Simulation summary

[r2SCAN meta-GGA] CoAg₃Cu₂ (P3m1, No. 156), (112̄0) facet, 4.1 Å film: vacuum work function = 4.28 eV
[DFT (PBEsol)] PdIn₂, (111) film, about 7 Å thick (remark: doubtful): near-Fermi-level density of states (DOS, window half-width ≈ 0.2 eV) = 0.552 states/eV per atom